DFT results

DFT-r2SCAN gives red ZnP₂ a P rms displacement ⟨u²⟩^(1/2) per Cartesian component at 0 K of 4.7 pm, a P rms displacement ⟨u²⟩^(1/2) per Cartesian component at room temperature of 7.9 pm, a Zn rms displacement ⟨u²⟩^(1/2) per Cartesian component at 0 K of 4.5 pm and a Zn rms displacement ⟨u²⟩^(1/2) per Cartesian component at room temperature of 9.0 pm.